Calculated properties

## BiGaTe (R3̄m, rhombohedral)
r²SCAN+rVV10 results
formation enthalpy: -0.23 eV per atom

## RbK₂InAs₂ (Pbcm, orthorhombic)
r²SCAN+rVV10 results
average volume per atom: 33.5 A^3/atom

## CaAlB₃O₇ (Pc, monoclinic)
r2SCAN results
total (electronic + ionic) dielectric constant: 18.6

## CaPb₄Se₅ (I4/m, tetragonal)
HSE06 results
theoretical direct band gap: 1.50 eV

## trirutile ZnSb₂O₆
r2SCAN results
mass per unit volume: 6.60 g/cm3
decomposition energy ΔE_d (compound minus competing phases): -117 meV/atom
atomisation energy per atom: 4.23 eV per atom
experiment: density = 6.75 g/cm³ (tetragonal, C4 type)

## ZnRuO₄ (P2/c, monoclinic)
r2SCAN results
mass per unit volume: 6.01 g/cm3
decomposition energy ΔE_d (compound minus competing phases): 45 meV/atom
atomisation energy per atom: 4.31 eV per atom

## Ca₂PtInGaAs₃ (P3m1, trigonal)
r²SCAN with spin-orbit coupling results
r2SCAN mean spin splitting at E_F: 141 meV

## Sr₃NdO₄ (Pm3̄m, cubic)
r²SCAN+rVV10 results
average volume per atom: 16.5 A^3/atom